Computed values

[LDA + Kubo-Greenwood on PBEsol geometries] Rh in Fm-3m, randomly distributed F_Rh substitutional defects, mean over directions with stationary atoms, 2.9 defects for every 100 sites of the host lattice (remark: many defects may have changed form on relaxing): ρ0 = 10.8 uOhm cm, concentration-normalised residual resistivity of the defects = 3.7 μΩ cm per % of sites
[r2SCAN+rVV10] SiH2(NEt2)2 adsorbed on hydroxylated bixbyite In2O3(111), with 3.4 bridging OH per nm², coverage 0.56 × 10¹⁴ cm⁻², molecular state (remark: at best metastable, as a reacted form is lower in r2SCAN+rVV10; a bond of the surface opens): shortest bond length between an N atom of the adsorbate and an In atom of the surface = 2.41 Å, shortest bond length between an H atom of the adsorbate and an In atom of the surface = 1.98 Å, shortest bond length between an Si atom of the adsorbate and an O atom of the surface = 1.73 Å, largest Δr(Si–H) upon adsorption = 0.158 Å, largest Δr(Si–N) upon adsorption = 0.134 Å, largest Δr(C–N) upon adsorption = 0.031 Å